First-principles data

According to PBEsol on HSE06 geometries, substitutional Fe on the Sn site (Fe_Sn) in tetragonal rutile SnO₂ (charge +1, spin 3/2, about D2h symmetry, nucleus: Sn with 6 O at 2.05 to 2.15 Å, 3.72 Å from the atom with the most spin, mean of 4 alike) (remark: the ground state is unsure; the isotropic part lacks core polarization) has a ¹¹⁹Sn isotropic hyperfine parameter of -3.93 MHz and an anisotropic ¹¹⁹Sn hyperfine coupling constant b (A∥ = a + 2b) of -0.72 MHz.